Simulation summary

When YAu8Ga2 [C2/m] is calculated with r²SCAN, the states at the Fermi level per eV per atom of its element (Y 4d) is 0.50, the states at the Fermi level per eV per atom of its element (Au 5d) is 0.072, the states at the Fermi level per eV per atom of its element (Ga 4s) is 0.10 and the states at the Fermi level per eV per atom of its element (Ga 4p) is 0.38.
We ran r²SCAN on Sc3Ru3SiP2 [P-62m] and found that its states at the Fermi level per eV per atom of its element (Sc 3d) is 0.20, its states at the Fermi level per eV per atom of its element (Ru 4d) is 0.46, its states at the Fermi level per eV per atom of its element (Si 3p) is 0.12 and its states at the Fermi level per eV per atom of its element (P 3p) is 0.050.